Simulation summary

clean GaAs(110) surface, reaction Bi (adatom) + As (top layer) → Bi (top layer) + As (adatom) (an adatom's exchange into the top layer), surface cell area 1.35 nm² | r2SCAN+rVV10 | zero-point correction to the activation barrier: -0.01 eV | zero-point correction to the reaction energy: -0.01 eV
H<sub>3</sub>PO<sub>4</sub>-induced cleavage of the Si–H bond in a Si(OSiH<sub>3</sub>)<sub>3</sub>-H cluster representing native silicon oxide in water, associative attack at 1 molar etchant, with 3 more water molecules included explicitly | LC-ωPBE-D3(BJ)/SMD//B3LYP-D4 (remark: this method missed its lab check) | Gibbs energy barrier at 25 °C (largest rise from the reactants or any minimum reached first): 106.2 kJ/mol | log10 of the Eyring rate per bond in s⁻¹ (25 °C, 1 mol/L of etchant): -5.8